{"compound": "zinc-blende GaAs", "space_group": "F-43m", "system": "Ag on Ga's site, in the growth that favours it most", "method": "r²SCAN with HSE06 band edges", "remark": "further charges may be stable", "E_form (EF at midgap) [eV]": 1.42}
{"compound": "IrO6PdSr2", "space_group": "C2/m, #12", "system": "(100) surface plane, outermost layer Sr, subsurface O", "method": "r²SCAN", "remark": "The ionisation energy lies outside the usual range, so it may be wrong", "out-of-plane displacement of outer strontium atoms (positive away from the slab centre) [Å]": -0.53}
{"compound": "CoMn4O8", "space_group": "C2/m, #12", "system": "(110) surface plane, outermost layer O, subsurface O and CoMn2", "method": "r²SCAN", "workfunction [eV]": 6.52}
{"compound": "Ga9Pd2Yb3", "space_group": "Immm, #71", "system": "(100) surface plane, outermost layer Ga9Pd2Yb3, subsurface Ga9Pd2Yb3", "method": "r²SCAN", "surface energy σ [J m⁻²]": 1.17}
{"compound": "PtSnY2", "space_group": "P2_1/m, #11", "system": "(10-1) surface plane, outermost layer Sn, subsurface Y", "method": "r²SCAN", "out-of-plane displacement of outer tin atoms (positive away from the slab centre) [Å]": 0.01}
{"compound": "AgCu3O2", "space_group": "R-3m, #166", "system": "(0001) surface plane, outermost layer O, subsurface AgCu3, from the bulk band edges", "method": "r²SCAN", "electron affinity (EA) [eV]": 4.21}
{"compound": "GaSe2", "space_group": "P1, #1", "system": "iodine replacing selenium, Wyckoff position 1a (0.4, 0.49, 0.43)", "method": "r²SCAN+rVV10 with HSE06 band edges", "charge-state transition level (+/0) referenced to the VBM [eV]": 0.62, "charge-state transition level (+/0) under the CBM [eV]": 0.98, "charge-state transition level (0/−) referenced to the VBM [eV]": 1.15, "charge-state transition level (0/−) under the CBM [eV]": 0.45}
{"compound": "NiPdTe4", "space_group": "P2/m", "method": "r²SCAN+rVV10", "area-normalized exfoliation energy [meV Å⁻²]": 37.8, "E_exf per atom [meV atom⁻¹]": 171, "monolayer DOS at EF [per eV per atom]": 0.37, "single-layer work function Φ [eV]": 4.57, "layer thickness d (between outermost atomic centres) [Å]": 2.81}